Computed values

At the PBE0 level, triclinic AuCuB₂S₄ (P1) (remark: doubtful: it includes the strain energy of another functional's geometry) shows an alloy formation enthalpy from the P21 parent compounds CuBS₂ and AuBS₂ of 3.821 meV atom⁻¹.